Simulation summary

When cubic LaPd₄Sn₁₂ in Im3̄ is calculated with PBEsol, the shear modulus is 17 GPa and the elastic modulus (E) is 47 GPa.
We ran r²SCAN on tetragonal FeAlSi in I4mm and found that its shear modulus is 104 GPa and its elastic modulus (E) is 257 GPa.
We ran r2SCAN+rVV10 on cubic Dy₂CdTe₄ in Fd3̄m and found that its shear modulus is 14 GPa and its elastic modulus (E) is 39 GPa.
When monoclinic Li₄NiFe₃(PO₄)₄ in Pm is calculated with r2SCAN+U, the shear modulus is 54 GPa and the elastic modulus (E) is 139 GPa.